Calculated properties

Crystal & Case & Theory & r(Sn-Si) (center to ligand) [Å] & ∠Si–Sn–Si [degrees] \\
\hline
gaseous Sn(SiH3)2⁻ & doublet, anion of: bis(silyl)tin & ωB97X-D3(BJ) & 2.582 & 85 \\